Formula, Space group, Theory, Result, observed
BiRuO4, Cmcm, r2SCAN meta-GGA, electron m* (∥ a) 1.1 m₀; effective mass of electrons along the crystallographic c axis 2.9 m₀; effective electron mass in the b direction 6.9 m₀, -
ScVO4, P21/c, r2SCAN meta-GGA, electron effective mass me* at 2° from c 0.65 m₀; effective electron mass in the b direction 1.3 m₀; effective mass of conduction electrons along a direction inclined 2° to the reciprocal lattice vector a* 16 m₀, -
tetragonal rubidium hexabromotellurate, "I4/m, no. 87", r2SCAN+rVV10, in-plane electron effective mass m*ab 0.49 m₀; effective mass of electrons along the crystallographic c axis 0.46 m₀, -
Bi2InO6Rh, "P2_1/c, no. 14", r2SCAN meta-GGA, electron effective mass me* at 6° from c 0.62 m₀; effective electron mass in the b direction 0.71 m₀; effective mass of conduction electrons along a direction inclined 6° to the reciprocal lattice vector a* 1.7 m₀, -
F6MgSrV, "P-31c, no. 163", r2SCAN+U, in-plane electron effective mass m*ab 0.55 m₀; effective mass of electrons along the crystallographic c axis 0.57 m₀, -
F4NiZn, "C2/c, no. 15", r2SCAN+U, effective mass of conduction electrons along a direction inclined 14° to the reciprocal lattice vector a* 0.47 m₀; effective electron mass in the b direction 0.49 m₀; electron effective mass me* at 14° from c 0.52 m₀, -
Ga2Na2O3, "C2/m, no. 12", r2SCAN meta-GGA, out-of-plane (⊥ ab) electron effective mass m* 0.30 m₀; electron m* (∥ a) 0.39 m₀; effective electron mass in the b direction 0.39 m₀, -
PbAuAsO4, P2/c, r2SCAN meta-GGA, electron effective mass along an axis tilted 8 degrees from [10−1] 0.57 m₀; effective electron mass in the b direction 0.79 m₀; electron effective mass along an axis tilted 19 degrees from [101] 1.1 m₀, -
double perovskite ErMoO6Sr2, -, r2SCAN+U, effective electron mass in the b direction 0.68 m₀; electron m* (∥ a) 0.75 m₀; out-of-plane (⊥ ab) electron effective mass m* 12 m₀, -
BiF6KMg, "P-31c, no. 163", r2SCAN meta-GGA, in-plane electron effective mass m*ab 1.4 m₀; effective mass of electrons along the crystallographic c axis 1.6 m₀, -
MoNa4O5, "P-1, no. 2", r2SCAN meta-GGA, effective mass of conduction electrons along a direction inclined 28° to the reciprocal lattice vector a* 9.8 m₀; electron effective mass along an axis tilted 7 degrees from [01−1] 16 m₀, -
α-krypton difluoride, -, r2SCAN+rVV10, in-plane electron effective mass m*ab 3.6 m₀; effective mass of electrons along the crystallographic c axis 0.50 m₀, -
AsO6RbW, "P312, no. 149", r2SCAN meta-GGA, in-plane electron effective mass m*ab 0.55 m₀; effective mass of electrons along the crystallographic c axis 23 m₀, -
CuF6Sn, "P-1, no. 2", r2SCAN meta-GGA, electron m* (∥ a) 5.6 m₀, -
F4Mn3O2, "C2/m, no. 12", r2SCAN+U, effective mass of electrons along the crystallographic c axis 1.3 m₀, -
57R-SiC, R3m, r2SCAN meta-GGA, in-plane electron effective mass m*ab 0.34 m₀, "SiC (6H, P63mc): electron mass 0.42 m_e (in the basal plane)"